DFT results

GFN1-xTB (tight binding) predicts that monoclinic C$_{2}$Ge$_{3}$Si$_{4}$Sn [Cm, monoclinic] (+2% [001] uniaxial strain, lateral dimensions fixed) has a density of states within about 0.2 eV of the Fermi level of 0.027 states/eV per atom, an energy relative to the unstrained cell of 4.479 meV/atom and a uniaxial stress, positive in tension of 3.908 GPa.